First-principles data

Compound & Space group & Theory & Remark & ΔE$_{mix}$ vs. I$\bar{4}$ LaAgMo$_2$O$_8$ and I$\bar{4}$ LaAgW$_2$O$_8$ [meV/atom] \\
\hline
LaAgMoWO8 & I-4 & DFT (LDA) & doubtful: it includes the strain energy of another functional's geometry & -0.733 \\